Simulation summary

With r2SCAN meta-GGA, we obtain for Br1 Cl1 N2 Th2 (space group P2₁/m) (+3% biaxial strain in the (001) plane) an elastic strain energy of 13.87 meV/atom and a ⟨σ∥⟩ (tension positive) of 3.377 GPa.
With DFT (PBEsol), we obtain for MoW (space group P3m1) an enthalpy of formation of 0.40 eV/atom.
Calculations on Re2S2SeTe (space group P3m1) with DFT-LDA yield a D(E) averaged from about 0.2 eV below to about 0.2 eV above EF of 0.846 states/eV per atom and a maximum site-projected spin moment of 0.000 μB.
Calculations on AgHgSbS3 (space group Cc) with DFT (PBEsol) yield an enthalpy of formation of -0.18 eV/atom.
Calculations on O2 Sn1 Zn1 (space group P2₁/m) with DFT-LDA (remark: doubtful: it includes the strain energy of another functional's geometry) yield an enthalpy of formation of -1.45 eV/atom.
With rev-vdW-DF2, we obtain for Pt2SSe3 (space group P21/m) an average volume per atom of 20.0 Å3/atom.
Calculations on β-SnSe (space group Cmcm) with HSE06@PBE (remark: doubtful) yield a calculated bandgap of 0.59 eV. Experiment gives SnSe (orthorhombic distorted rocksalt) a band gap of 0.9 eV.
With MS2, we obtain for Al1 In1 N3 Sc1 (space group P3m1) a calculated direct gap Eg,dir of 2.641 eV.
Calculations on Al2 As6 Ga5 P1 (space group R3m) with HSE03 yield a calculated bandgap of 1.59 eV.
Calculations on Fe9PtPd2 (space group P4/mmm) with DFT (PBEsol) yield a unit-cell edge length a of 3.684 Å, a c lattice constant of 11.05 Å, a ρ_calc of 10.07 g cm⁻³, an avg. NN distance rNN of 2.601 Å, a shortest center-to-vertex distance in the Fe coordination polyhedron of 2.598 Å and a distance from iron to the furthest atom in its first coordination sphere of 2.610 Å.
With DFT (PBE), we obtain for Li2 Nb1 O6 V1 (space group R3̄) (remark: doubtful) an electron effective mass of 0.58 mₑ.
Calculations on SrPbHf2O6 (space group P4/mmm) with DFT (PBE) (remark: doubtful) yield a directionally averaged hole effective mass (harmonic mean) of 1.562 mₑ.
Calculations on N2 Sc1 Ti1 (space group P4/mmm) (at 5 GPa) with PET-OMat-S (machine-learned potential) (remark: without LO-TO splitting) yield a maximum zone-center phonon frequency (no LO-TO splitting) of 604 cm-1.
With MACE-MPA-0 (machine-learned potential), we obtain for Au2 Ni1 Pt1 Si4 (space group Pm) a bulk elastic modulus of 94 GPa.
With vdW-DF-cx, we obtain for Ge2 Ni1 Pt3 Si2 (space group Pm) (+1.6% biaxial strain in the (010) plane) an average volume per atom of 15.3 Å3/atom.
With DFT (PBEsol), we obtain for Co2Pd2Mn (space group R3m) (+1.2% biaxial strain in the (0001) plane) (remark: doubtful) a net magnetic moment μ of 1.52 μB/atom.